antipolar orthorhombic (Pbca) ZrO2 with Se on 6.25% of the anion sites, Zr₃₂O₆₀Se₄ supercell, cell shape and volume relaxed to zero stress; r2SCAN+rVV10; average Bader charge per Zr atom 2.64 e; average Bader charge per O atom -1.34 e; average Bader charge per Se atom -1.02 e
polar orthorhombic (Pca21) ZrO2 with La on 6.25% of the cation sites and compensating vacancies on 1.56% of the O sites, (001) film at -3% biaxial strain, one quasi-random Zr30La2O63 cell; r2SCAN+rVV10; average Bader charge per Zr atom 2.67 e